Computed values

## potassium silver copper telluride (K2AgCuTe2) (#187), Ra dopant on a K site, 1/8 substitution
r²SCAN results
calculated max. energy gap near EF: 0.808 eV
calculated energy separation between the highest filled and lowest empty states: 0.000 eV

## Ir2Co2NiAl5 (P2/m), (110) surface, 7.9 Å film
BEEF-vdW results
average DOS within approximately ±0.2 eV of the Fermi level: 0.605 states/eV per atom

## barium tantalum niobium oxide (Ba5Ta3NbO15) (#156)
MACE-MPA-0 (machine-learned potential) results
mean atomic volume: 15.0 Å3/atom

## W2S3Te (#12), ultrathin sheet, layer number N = 1
r2SCAN+SOC results
remark: doubtful
electron affinity χ: 4.38 eV

## intermetallic Fe2Pt2Ni5, (100)-oriented film, ~12 Å thick, indexed on the ordered crystal's axes
GGA-PBEsol results
magnetic moment per atom: 1.09 Bohr magnetons per atom

## FrRbO4 (C2/m), (010) surface, 6.4 Å film
r²SCAN results
mean distance to the closest neighbouring atom: 1.853 Å
film thickness measured between the outermost atomic centers: 4.310 Å
minimum atomic pair distance r_min: 1.305 Å

## intermetallic RuRh2Al3 (#123), neutral vacant Al site (14-fold site), 24-atom host supercell
GGA-PBEsol results
average DOS within approximately ±0.4 eV of the Fermi level: 0.518 states/eV per atom

## (001) B-Ta2O5 surface, slab thickness = 8.1 Å
GGA-PBEsol results
surface energy: 1.63 J m⁻²